## fluorinated β-Ga2O3(010) with 11.6×10¹⁴ F/cm², reaction Ga(THF)* + THF(g) → Ga(THF)2* at a top Ga atom (originally bonded to 3 F and 2 O), in-plane supercell area: 1.37 nm2
r²SCAN+rVV10 results
remark: not checked against measurements; a state may be metastable; the surface is metastable, as it has a lower form
reaction energy of the ligand's uptake: -0.17 eV

## 5-fold site on the ScF3(100) surface, reaction ScI* + F* + SiI4(g) → ScI2* + SiFI3(g) at a top Sc atom (originally bonded to 5 F), in-plane supercell area: 1.62 nm2
HSE06-D3(BJ)//r²SCAN+rVV10 results
remark: not checked against measurements; a state may be metastable; includes a rearrangement of the surface
reaction energy of the ligand's uptake: -0.32 eV

## (01-12) InF3, reaction In* + DME(g) → In(DME)* (DME = 1,2-dimethoxyethane) at a top In atom (originally bonded to 6 F), in-plane supercell area: 1.17 nm2
r²SCAN+rVV10 results
remark: not checked against measurements
reaction energy of the ligand's uptake: -1.42 eV

## F-terminated m-HfO2(-111) (18.3 F nm⁻²), reaction Hf(HCOO)2* + F* + HCOOH(g) → Hf(HCOO)3* + HF(g) at a top Hf atom (originally bonded to 6 F; already out on the surface, 6.3 Å from its lattice site), rebuilt surface structure, A_cell = 1.31 nm²
ωB97M-V//r²SCAN+rVV10 results
remark: not checked against measurements; includes a rearrangement of the surface; the surface has many rebuilt forms, and lower ones may exist; the surface is metastable, as it has a lower form
reaction energy of the ligand's uptake: -0.06 eV